Simulation summary

crystal & system & method & remark & result \\
\hline
reconstructed β-Ga₂O₃(010) without any termination & recoil ejection of O from the surface, individual trajectory of oxygen recoiling perpendicularly outward from 1.53 Å below the slab's highest atom, initial kinetic energy 8.658 eV, 3 O–Ga bonds to the surface, 0 K, 1.37 nm² cell & r²SCAN molecular dynamics & - & height of the O atom above its initial position at 5.49 fs 0.53 angstrom; height of the O atom above its initial position at 12.27 fs 1.03 angstrom; height of the O atom above its initial position at 21.73 fs 1.50 angstrom; height of the O atom above its initial position at 36.92 fs 2.04 angstrom; height of the O atom above its initial position at 56.79 fs 2.57 angstrom; height of the O atom above its initial position at 77.79 fs 3.02 angstrom \\
bare amorphous Al₂O₃ & recoil ejection of O from the surface, 1.11 nm² slab at 0 K, outermost O with 2 bonds to substrate Al, launched at 11.21 eV along the outward normal, single run & r²SCAN molecular dynamics & a learned potential made the glass & height of the O atom above its initial position at 4.73 fs 0.54 angstrom; height of the O atom above its initial position at 10.04 fs 1.07 angstrom; height of the O atom above its initial position at 15.4 fs 1.50 angstrom; height of the O atom above its initial position at 23.35 fs 2.02 angstrom; height of the O atom above its initial position at 32.5 fs 2.52 angstrom; height of the O atom above its initial position at 44.69 fs 3.07 angstrom \\
initially bare cubic TaN(100), then modified (N replaced by O: 1.3 per nm²) & recoil ejection of O from the surface, individual trajectory of oxygen recoiling perpendicularly outward from the very top of the slab, initial kinetic energy 9.049 eV, 1 O–Ta bond to the surface, 0 K, 0.77 nm² cell & r²SCAN molecular dynamics & - & height of the O atom above its initial position at 5.51 fs 0.53 angstrom; height of the O atom above its initial position at 12.94 fs 1.05 angstrom; height of the O atom above its initial position at 23.48 fs 1.58 angstrom; height of the O atom above its initial position at 35.14 fs 2.02 angstrom; height of the O atom above its initial position at 51.83 fs 2.52 angstrom \\
fluorinated bixbyite Y2O3(111), with 9.3 F per nm² & recoil ejection of O from the surface, individual trajectory of oxygen recoiling perpendicularly outward from 0.35 Å below the slab's highest atom, initial kinetic energy 10.97 eV, 3 O–Y bonds to the surface, 0 K, 1.94 nm² cell & r²SCAN molecular dynamics & - & height of the O atom above its initial position at 50.41 fs 3.54 angstrom; height of the O atom above its initial position at 62.06 fs 4.07 angstrom \\
fluorinated rutile SnO2(110), with 4.7 terminal F and 4.7 bridging F per nm² & recoil ejection of O from the surface, kick along the outward normal to the O atom, which has 3 O-Sn bonds to the surface and lies 2.02 Å below the highest atom, 1.29 nm² cell at 0 K, one trajectory after a recoil of 9.171 eV & r²SCAN molecular dynamics & - & height of the O atom above its initial position at 71.14 fs 3.57 angstrom \\